Q: What does r2SCAN+rVV10 give for a surface N atom (bonded to 3 Ga, and to Al of the adsorbate; 0.1 Å above the adsorbate-free surface's top heavy atom) beside intact adsorbed AlMe2(OiPr) on bare, unpassivated (10-10) GaN (at a coverage of 1.01/nm²) (remark: at best metastable, as a reacted form is lower)?
A: The shortest bond length N-Ga is 1.86 Å, the longest bond length N-Ga is 1.97 Å and the bond length N-Al (to the adsorbate) is 1.93 Å.